At the r²SCAN+rVV10 level, the band of the Si-O stretch of OH bonded to Si (mixed with the motion of the slab's own bonds; bend of OH bonded to Si; the higher in wavenumber of 2 such; 5 modes per cell) at the reacting site after the step O-H* + HfCp2Cl2 → O-Hf(C5H5)2Cl* + HCl on SiO2(101) (α-cristobalite, 4.9 single silanols/nm²) (1.6 nm² cell) (remark: such values missed their lab check in r2SCAN+rVV10; the product may have lower forms) shows a position of the band's lowest-lying mode in the harmonic approximation of 943 cm^-1, a harmonic frequency ω of the band's highest-frequency mode of 976 cm^-1, a harmonic vibrational wavenumber for light polarised along the surface normal of 956 cm^-1 and a harmonic vibrational wavenumber for polarisation in the surface plane of 963 cm^-1.